DFT results

Crystal; System; Functional; Remark; Activation energy E_a with respect to the adsorbed reactant state [eV]
α-quartz SiO2(10-10) with 7.6 vicinal silanols per nm²; etch step (*O)3SiF + HF(g) + NH3(g) → (*O)2SiF2 + *OH + NH3(g) (HF breaking the Si-O back bond, with NH3 as the proton's relay), 1.31 nm² cell; r²SCAN+rVV10; "this method missed its lab check on barriers; a higher saddle may lie on the way; a proton is already shared or passed in the adsorbed state; the reference surface relaxed to a lower form"; 1.75